According to optB88-vdW//rev-vdW-DF2, Al(CH3CH(CH2)CH3)F2 adsorbed at the Al/Ru-terminated (110) face of RuAl (remark: the same calculation in rev-vdW-DF2 missed its lab check on binding energies) has a ΔG of adsorption at 200 °C and a pressure of 10 Pa, harmonic adsorbate model of -0.57 eV, a ΔG of adsorption at 300 °C and a pressure of 10 Pa, harmonic adsorbate model of -0.30 eV and a ΔG of adsorption at 400 °C and a pressure of 10 Pa, harmonic adsorbate model of -0.03 eV.